DFT results

Crystal; Space group; System; Theory; Result
K1 Ni1 O7 P2; P21/c, monoclinic; -; r2SCAN; "modulus of rigidity (G) 42 GPa; elastic modulus (E) 104 GPa"
Ni11 S24; P2/m, monoclinic; double counting: fixed, kelvin: 600; PBEsol+DMFT at 600 K with a fixed double counting, paramagnetic; "theoretical paramagnetic-phase band gap from dynamical mean-field theory 0.0 eV; mass enhancement m*/m from DFT+DMFT 1.70; Sommerfeld parameter γ per f.u. in dynamical mean-field theory (DMFT) 102.5 mJ/(mol K²); largest long-lived local moment along one axis in paramagnetic DMFT 0.40 μ_B; largest unscreened (instantaneous) local moment along one axis within DMFT 1.12 μ_B"
Ba3 Co4 N4 Na1; Pma2, orthorhombic; -; r2SCAN; theoretical bandgap 0.18 eV
In1 N4 Sc3; P4mm, tetragonal; -; r2SCAN; "mass density 4.43 g/cm^3; formation energy with respect to competing phases 46 meV atom⁻¹; cohesive energy 5.82 eV/atom; total density of states (TDOS) at EF 0.06 per eV per atom"
Mn1 N1 Ta1; P4/nmm, tetragonal; -; r2SCAN; "max. atomic moment 2.94 μ_B; Js 0.00 T; spin polarization ratio at the Fermi energy (absolute value) 0.00 %; FM stabilisation energy against the most favourable competing order -73 meV per magnetic atom"
Ba1 Ir2 O5; Imma, orthorhombic; -; r2SCANh; theoretical bandgap 0.00 eV
Ni1 Sc1 Se1; P2/m, monoclinic; -; r2SCAN+rVV10; formation enthalpy -1.20 eV/atom
Co1 Cu1 F7 Sr1; C2/c, monoclinic; -; r2SCAN+U; formation enthalpy -2.66 eV/atom
Co1 Ni1 Ti2(110) surface; Pm-3m, cubic; -; r2SCAN; E_surf 1.97 J/m^2
O4 Ti1 V1; Cmmm, orthorhombic; double counting: following, bands: r2scan, kelvin: 600; r2SCAN+DMFT at 600 K, paramagnetic; largest long-lived local moment along one axis in paramagnetic DMFT 0.98 μ_B
La2 O9 Re3(0001) surface; P63/m, hexagonal; -; r2SCAN; E_vac − E_VBM 4.11 eV
Ca1 Si2 Sr4; Pnma, orthorhombic; -; r2SCAN; theoretical bandgap 0.00 eV